Computed values

AgRhS2 (C2/m, no. 12) by r2SCAN (remark: without LO-TO splitting) => ω_max(Γ) 372 cm^-1
NaOH (sodium hydroxide) (Cmcm, no. 63) by r2SCAN (remark: without LO-TO splitting) => ω_max(Γ) 3690 cm^-1